Calculated properties

Crystal, Space group, Case, Method, Remark, Result
LiIrAl2, #225, "averaged over orientations, single crystal with fully diffuse surfaces", r2SCAN + spin-orbit coupling + a Boltzmann size-effect model, not checked against measurements; its bulk resistivity comes from a calculation that missed its lab check, "line resistivity at 295 K (5 nm CD, aspect ratio 1) 28.9 micro-ohm cm; line resistivity at 295 K (10 nm CD, aspect ratio 1) 19.9 micro-ohm cm; line resistivity at 295 K (20 nm CD, aspect ratio 1) 15.4 micro-ohm cm; line resistivity at 295 K (50 nm CD, aspect ratio 1) 12.7 micro-ohm cm"
"amorphous HfO2 with an initial OH coverage of 6.7 nm⁻², after substitution of 3.3 OH/nm² by F", -, "reaction OH(surface) + 1/2 F2(g) → F(surface) + 1/2 O2(g) + 1/2 H2(g), 1.20 nm² cell", HSE06//r2SCAN+rVV10, "not checked against measurements; a rebuilt layer, which a real surface needn't reach; one patch of a glass that a learned potential made", average reaction energy from zero to this coverage -0.87 eV
bare wurtzite ZnO(10-10), -, "reaction Zn(Me2amd)2* + 2 H* (on O) → Zn vacancy holding 2 H + Zn(Me2amd)2(g) (Me2amd = N,N'-dimethylacetamidinate) at a top Zn atom (originally bonded to 3 O), 1.34 nm² cell", rev-vdW-DF2//r2SCAN+rVV10, not checked against measurements; a state may be metastable; crowded by its periodic images, energy required for desorption of the etch product 3.62 eV
atomic chlorine overlayer on the Mo/Si-terminated tetragonal MoSi2(110) surface, -, 1.25 nm² cell, RPBE//rev-vdW-DF2, not checked against measurements, "adsorbate formation energy averaged over the layer, 10.4 nm⁻², with the chemical potential set by Cl2(g) -1.18 eV; adsorbate formation energy averaged over the layer, 11.2 nm⁻², with the chemical potential set by Cl2(g) -1.03 eV"
"one chromium atom on an unsupported, defect-free monolayer of 1T-SnS2", -, -, rev-vdW-DF2 on r2SCAN+rVV10 geometries, the same calculation in r2SCAN+rVV10 missed its lab check, "maximum binding energy over all sites, relative to the free atom (positive = bound) 3.60 eV; saddle-point energy for permeation relative to the free atom -1.19 eV"
amorphous In-Ga-Zn-O (In:Ga:Zn = 10:1:1), -, "O atom (bonded to 3 In; 3.88 Å from the defect) at interstitial H (charge +1; as a hydroxyl; nearest metals In at 2.5 Å, In at 2.6 Å, In at 2.6 Å, In at 2.9 Å and In at 3.1 Å)", DFT (r2SCAN), "not checked against measurements; a learned potential made the glass; without the cell's charged background, about 0.2 eV higher per unit of positive charge; with the core hole its sign may differ", "initial-state ΔBE(O 1s) vs. the O mean in the defect-free film -0.56 eV; O 1s binding energy shift in the initial-state approximation, relative to the same atom without the defect -0.02 eV"
TiSi2, #70, "C54 structure, axes b < a < c, in shear on (001) along [010], other stresses relaxed", DFT (r2SCAN), -, Si–Si distance for the most elongated Si–Si neighbor pair under 17.5% shear strain 2.683 Å; Si–Si distance for the most elongated Si–Si neighbor pair under 21% shear strain 2.728 Å
bare Ir(111), -, "ordered monolayer of the thiol C18H38S (R-SH → RS* + ½ H2, R = octadecyl), 3.93 molecules per nm², 1 per cell", rev-vdW-DF2, -, tail gauche bond count 0 per cell; average number of bonds formed with the substrate 3 per molecule; bond length ⟨r(S_mol–Ir_surf)⟩ 2.56 Å